First-principles data

ε-TiO (-2.4% equibiaxial strain in (10-10), other strain components zero) was studied in HSE06, where its density of states within about 0.2 eV of the Fermi level equals 0.058 states/eV per atom, its energy relative to the unstrained cell equals 22.79 meV/atom and its mean in-plane stress, positive in tension equals -15.92 GPa.
Within mBEEF, Fe2CrCSn in P4/mmm (-1.5% uniaxial strain along [001]) is found to have a density of states within about 0.2 eV of the Fermi level of 0.701 states/eV per atom, a spin polarisation near the Fermi level of -40.63 %, a largest spin moment on one atom of 2.381 μB, an energy relative to the unstrained cell of 1.996 meV/atom and a uniaxial stress, positive in tension of -3.430 GPa.